Computed values

We ran ωB97M-V//r²SCAN+rVV10 on Ta(NMe2)5 adsorbed on α-cristobalite SiO2(101) with 4.9 single silanols per nm² (coverage 0.61 per nm², reacted: TaC10H31N5 (with H from the surface, on O)) (remark: the same calculation in r2SCAN+rVV10 missed its lab check; other products may be lower) and found that its reactive adsorption energy from the gas (negative if exothermic) is -2.08 eV.